According to HISS, Zn_Hf near the a-HfO2/a-InGa3Zn2O8 interface (distance to interface 2 = 1.3 Å, in a-HfO2, O coordination number 6) (remark: one site in one model; involves a charge at which the stack's own anions bond to each other; not converged with the cell's size; the same calculation in HSE06 missed its lab check) has a thermodynamic charge-state transition energy (+2/-2) measured from the valence band top of amorphous InGa3Zn2O8 of 1.97 eV.

At the HSE level, nitrogen substituting for oxygen together with added hydrogen near the amorphous Al2O3/amorphous InGa3Zn2O8 interface (a-InGa3Zn2O8 side of interface 1, d = 6.3 Å) (remark: one site in one model; a metastable level; the glass itself may hold the carrier; includes a wider rearrangement of the stack; an unsure charge correction; this method missed its lab check) shows a thermodynamic charge-state transition energy (+3/+2) measured from the valence band top of amorphous InGa3Zn2O8 of 2.27 eV.